Calculations on the initial uptake of bis(ethylcyclopentadienyl)ruthenium after the inhibitor bis(dimethylamino)dimethylsilane (100 Pa; a full layer wherever it stays) on bare Ru(0001) versus methylated amorphous SiO2 (a model of SiOCH), with 2.8 Si-CH3 and 1.4 OH per nm² (precursor at 10 Pa) with transition-state theory on rev-vdW-DF2//r2SCAN+rVV10 (no better than guessing on published processes) (remark: this method missed its lab check on sticking probabilities; first steps on ideal surfaces, not a film's selectivity; one patch of a glass that a learned potential made; the slab may have a lower form; this approach missed its lab check on selectivity; uptake on Ru(0001) is rough; uptake on SiOCH may be too high) yield a log10 of the relative uptake rate on Ru(0001) versus SiOCH at 150 °C of 21.3, a log10 of the relative uptake rate on Ru(0001) versus SiOCH at 250 °C of 16.1 and a log10 of the relative uptake rate on Ru(0001) versus SiOCH at 350 °C of 12.8.